Computed values

Calculations on InAlN2 [No. 166] with SevenNet-0 (machine-learned potential) yield a ΔH_f of -0.38 eV atom⁻¹. Calculations on TiSe2O6 [No. 14] with PBE (remark: doubtful: it includes the strain energy of another functional's geometry) yield a ΔH_f of -1.48 eV atom⁻¹.